Calculated properties

BCl adsorbed on Mo(321) was studied in rev-vdW-DF2 (remark: some starts fell apart, so it may be short-lived), where its d_min(B–Mo), adsorbate B to surface Mo equals 2.20 angstrom, its d_min(Cl–Mo), adsorbate Cl to surface Mo equals 2.55 angstrom and its internal B-Cl bond length of the adsorbate equals 1.93 angstrom.